According to r2SCAN-L, Sb4As2TeS3 (space group Cm) (remark: doubtful: it includes the strain energy of another functional's geometry) has a ΔH_mix relative to Sb₂AsS₂ (C2/m) and Sb₂AsTe₂ (C2/m) of 2.856 meV/atom.